Simulation summary

Compound; Symmetry; Case; Method; Remark; Result
lithium tantalate; R3c, rhombohedral; LiNbO3 prototype, [2-1-10] tensile loading, all other stresses zero; DFT-r2SCAN; -; "transverse strain (along [01-10], at 10% tensile strain) -0.3 %; transverse strain (along [01-10], at 12.5% tensile strain) -0.3 %; transverse strain (along [01-10], at 15% tensile strain) -0.4 %"
adsorbed N2 on a fluorinated monoclinic HfO2 (-111) surface carrying 18.3 F atoms per nm²; -; adsorbed without dissociation, 0.76/nm²; r2SCAN+rVV10; the surface is metastable, as it has a lower form; "net Bader charge on the adsorbate 0.02 e; vacuum level shift on adsorption -0.15 eV"
CH3 adsorbed on Si-terminated NbSi2(10-12); -; -; r2SCAN+rVV10//rev-vdW-DF2; the same calculation in rev-vdW-DF2 missed its lab check; "adsorption energy (negative if bound) -2.52 eV; formation energy (against CH4(g) and H2(g)) -0.17 eV"
gas-phase dissociative ionization e⁻ + iPrOH → OiPr + H⁺ + 2 e⁻; -; parent molecule: isopropanol; CCSD(T)//ωB97X-D3(BJ); -; thermochemical threshold energy at 0 K 18.10 eV
gas-phase ion-pair formation e⁻ + BCl(OiPr) → BCl⁻ + OiPr⁺ (rearranged) + e⁻; -; -; B2GP-PLYP-D3(BJ)//ωB97X-D3(BJ); not checked against measurements; thermochemical threshold energy at 0 K 10.01 eV
an As dangling bond (backed by two Ga and one In) with added F near the interface of Al2O3 on In0.5Ga0.5As(110); -; 0.6 Å into the In0.5Ga0.5As from interface 1, the upper (110) face of In0.5Ga0.5As against Al2O3; HISS; "one site in one model; a lower structure may be missing; the passivant doesn't stay bonded at the defect; the defect moves or rebonds away from this site; the same calculation in HSE06 missed its lab check"; transition level above valence band of In0.5Ga0.5As (0/-2) 0.10 eV
clean (100) facet of TiN; -; ordered monolayer of the thiol C12H10S (R-SH → RS* + ½ H2, R = biphenyl-4-yl), coverage 3.74 molecules nm⁻², 1 per surface cell; BEEF-vdW on rev-vdW-DF2 geometries; not checked against measurements; "reaction energy per molecule (from the uncoated surface and the gas, negative if favourable) -1.37 eV; work function of the uncoated surface 3.15 eV"
amorphous SiO2 at 4.1 OH per nm² with surface O-MoOCl3* formed via O-H* + MoOCl4 → O-MoOCl3* + HCl; -; H2 adsorbed, 1.45 nm² periodic slab, gas held at 10 Pa; transition-state theory on ωB97M-V//r2SCAN+rVV10; "not checked against measurements; one patch of a glass that a learned potential made; the slab has a lower form"; log10 of the equilibrium fractional coverage by the intact molecule, ignoring reactions (250 °C) -6.7
SiHOC(CH3)(CHC(CH3)(O))(a) → SiOC(CH3)(CHC(CH3)(O))(a) + H(a) on rhodium(211); -; -; rev-vdW-DF2; "this method missed its lab check; a bond is so stretched that an adsorbate may be little more than its pieces"; activation barrier from the adsorbed reactant 0.00 eV
the reaction CHCHCCHC* + O* → CCHCCHC* + OH* on Ni(111); -; -; harmonic transition-state theory on rev-vdW-DF2; this method missed its lab check on barriers; "log10 of the forward rate constant in s⁻¹ (200 °C, per site at unit coverages) -1.7; log10 of the forward rate constant in s⁻¹ (300 °C, per site at unit coverages) 0.9; log10 of the forward rate constant in s⁻¹ (400 °C, per site at unit coverages) 2.8; log10 of the backward rate constant in s⁻¹ (300 °C, per site at unit coverages) 3.7"
silicon; -; defect pair of interstitial Mn and a substitutional B dopant, charge state +1, C_3v symmetry; PBEsol at r2SCAN's lattice; -; mean distance from B to 4 Si neighbours (for the defect's B, 64-site cell, one k-point) 2.132 Å
surface reaction SiH2CH3_ads → CH3_ads + SiH2_ads at the Co/Si-terminated (110) surface of CoSi2; -; -; rev-vdW-DF2; -; "C-Si distance in the transition state (breaking bond) 2.28 Å; magnitude of the transition state's imaginary frequency (rigid slab) 146 cm-1; net Bader charge on the adsorbate in the transition state -0.14 e; zero-point correction to the forward barrier -0.03 eV"
w-AlN:(Ti,C) with Ti substituting 4.17% of cations and C substituting 4.17% of anions; -; stress-free, Al46Ti2C2N46 SQS supercell, one configuration; DFT-HSE06; the same calculation in r2SCAN+rVV10 missed its lab check; "optical permittivity perpendicular to c 4.32; optical permittivity along c 4.64"
gaseous RuOI2⁺; -; doublet, cation of: diiodooxoruthenium; ωB97X-D3(BJ); -; zero-point energy 0.128 eV
a-InGaZnO4 (low density, 5.53 g/cc); -; "Ga atom (bonded to 5 O; 3.67 Å from the defect) at an O vacancy holding one H (charge -1; as H on metal; the missing O was bonded to 1 Ga and 3 Zn; nearest metals Zn at 2.0 Å, Ga at 2.2 Å, Zn at 2.5 Å, Zn at 2.5 Å and Zn at 2.7 Å)"; LAK on r2SCAN geometries; "such values missed their lab check; a learned potential made the glass; it may ionize in a larger cell; metals trap two of the electrons, and in HSE06 such forms are almost never as stable as charge +1"; quadrupole coupling C_Q of ⁷¹Ga -8.7 MHz
2H-tungsten diselenide; -; interstitial Cl; DFT-HSE06; -; "distance from the Cl atom to its nearest neighbour, Se (charge +1) 2.24 Å; distance from the Cl atom to its nearest neighbour, Se (charge -1) 2.71 Å"
amorphous In-Ga-Zn-O (In:Ga:Zn = 5:1:3); -; "Zn atom (neighbours O at 1.95, 1.98, 2.00 and 2.01 Å; H at 1.79 Å; nearest metal Ga at 2.84 Å; 1.79 Å from the defect) at interstitial H (charge 0; as H on metal; nearest metals Zn at 1.8 Å, In at 2.0 Å, In at 2.7 Å, Zn at 2.9 Å and Zn at 3.6 Å)"; LAK on r2SCAN geometries; "a learned potential made the glass; the structure isn't a minimum in HSE06; this form is never the stable one in HSE06"; "net s spin on the atom (in its PAW sphere) -0.013 electrons; net p spin on the atom (in its PAW sphere) -0.009 electrons; net d spin on the atom (in its PAW sphere) 0.088 electrons"
tantalum mononitride; P-62m, hexagonal; one Cl atom captured by the Ta monovacancy, energetically most favorable Ta site, Cl adjacent to 1 Ta and 6 N, including the cost of creating the vacancy, HCl as Cl source with H2 as by-product, elemental Ta reference; RPBE on rescaled r2SCAN geometries; not checked against measurements; "solution energy (without zero-point energy) 6.83 eV; solution energy (with zero-point energy from r2SCAN) 6.84 eV"
Ca single atom + V_Se(top) in free-standing 1H-MoSe2 monolayer; -; -; HSE06+rVV10 on r2SCAN+rVV10 geometries; "not checked against measurements; assumes that the spin changes freely"; "barrier to pass through the sheet from where it lands (from above) 5.37 eV; barrier to pass through the sheet from where it lands (from below) 3.84 eV"
the gas-phase reaction Rh(cod)Cp → Rh(cyclo[CH2CH2CHCHCH2CHCHCH]) + CpH; -; cod: 1,5-cyclooctadiene; optB88-vdW//PBE0-D3(BJ); "not checked against measurements; a ground state's spin is unsure"; reaction enthalpy at 298 K 348.6 kJ/mol
clean (0001) surface of ruthenium; -; "reaction HfCl4 → HfCl3* + Cl* at a full inhibitor layer of benzotriazole (bound by benzotriazole → C6H5N3*; 1.9 per nm²), less one molecule per cell,, lateral cell area: 1.57 nm²"; r2SCAN+rVV10; -; "Bader charge of the reacting Ru atom at the transition state 0.11 e; Bader charge of the reacting Hf atom at the transition state 2.22 e; Bader charge of the reacting Cl atom at the transition state -0.56 e"
interstitial H near the GeO2/Ge(001) interface; -; 3.7 Å into the amorphous GeO2 from interface 1, bonded to 1 O at charge +1, bonded to 1 O at charge -1, Fermi level at the VBM of Ge, against H2 molecules; DFT-r2SCAN; "one site in one model; not checked against measurements"; formation energy (charge +1) 0.34 eV
SiCl4 adsorbed at the a-Si3N4 surface with 4.3 nm⁻² NH2 and 4.3 nm⁻² NH; -; adsorbed without dissociation, 0.86/nm²; r2SCAN+rVV10; "one small patch, and a learned potential made the glass; the surface is metastable, as it has a lower form; a bond of the surface opens"; "net Bader charge on the adsorbate -0.08 e; vacuum level shift on adsorption 1.58 eV"
interstitial O in a stack of amorphous HfO2 between Ti3AlC(001) electrodes; -; 1.8 Å from the electrode's outer plane at interface 2, 7.2×10¹³ per cm²; DFT-PBEsol; "one site in one model; the oxide holds a little charge at the Fermi level; only its sign was checked against measurements"; shift of the electron barrier (positive if the effective work function rises) 0.09 eV
a shorted capacitor of tetragonal (P4mm) PbTiO3 (001) between Pt(001) electrodes; -; 13 cation planes thick, ending in PbO, fcc Pt strained to fit the film, abrupt single-domain model; TASK on r2SCAN+rVV10 geometries; "the same calculation in r2SCAN+rVV10 missed its lab check; includes any change in the interface's bonding"; change in the electron barrier on polarization switching (pointing away from the electrode minus toward it) 0.44 eV
Zn(C2H5)2 on C2H5-precovered Mo(110) (3.6 C2H5/nm²); -; simulation cell of 1.12 nm² in the surface plane; optB88-vdW//rev-vdW-DF2; "the same calculation in rev-vdW-DF2 missed its lab check on clean surfaces; the layer rearranges into a higher form than its reference, and a lower one may exist; an adsorbed state may be short-lived; it may split as it lands"; change in adsorption energy from the clean surface (positive if weaker) 0.44 eV
3C-silicon carbide; -; substitutional H on the C site, charge state 0, 1 unpaired spin, H displaced from the lattice site; DFT-r2SCAN; -; "on-site force constant of H (softest direction) 3.1 eV/Å²; on-site force constant of H (intermediate direction) 4.0 eV/Å²; on-site force constant of H (stiffest direction) 6.1 eV/Å²"
Lu2Ir3Si5; Ibam, orthorhombic; r²SCAN geometry, c < a < b setting; DFT-HSE06; -; mean Fermi velocity 4.59 ×10⁵ m/s
H atom in an interstitial position near the boundary between monoclinic HfO2(001) and amorphous SiO2; -; 6.3 Å from interface 1 in a-SiO2, bonded to 1 O for q = +1 and to 1 Si for q = -1; DFT-r2SCAN; "one site in one model; a metastable level in HSE06; its depth differs with its charge; the same calculation in HSE06 missed its lab check"; transition level above valence band of monoclinic HfO2 (0/-1) 2.51 eV
Pca2₁ ZrO2 with 6.25% Cd on cation sites, compensated by vacancies on 3.12% of O sites; -; mechanically free, single Zr30Cd2O62 SQS, monodomain, long axis as 1, polarization as 3, sign of P taken from the fluorite reference; DFT (LDA); not checked against measurements; "elastic constant C11 361 GPa; elastic constant C22 357 GPa; elastic constant C33 358 GPa; elastic constant C23 131 GPa; elastic constant C13 130 GPa; elastic constant C12 157 GPa"
TaO⁺ formation from gas-phase Ta(O)H (e⁻ + Ta(O)H → TaO⁺ + H + 2e⁻); -; -; ωB97M-V//ωB97X-D3(BJ); "not checked against measurements; a ground state's spin is unsure"; thermochemical threshold energy at 0 K 10.53 eV
copper; Fm-3m, cubic; under [110] uniaxial tensile stress; DFT-PBEsol; -; "true tensile stress (at 1% tensile strain) 1.49 GPa; true tensile stress (at 2.5% tensile strain) 3.28 GPa; true tensile stress (at 5% tensile strain) 5.16 GPa; true tensile stress (at 6.2% tensile strain) 5.52 GPa; true tensile stress (at 7.5% tensile strain) 5.66 GPa; true tensile stress (at 8.8% tensile strain) 5.51 GPa"